diffusion of chromium atoms along the Σ9 coincidence-site-lattice symmetric tilt boundary (221)[1-10] in fcc gold by DFT-r2SCAN (remark: this method missed its lab check) → Em of the substitutional Cr–Au vacancy pair along [1-10] 0.58 eV, Em of the substitutional Cr–Au vacancy pair along [11-4] 0.60 eV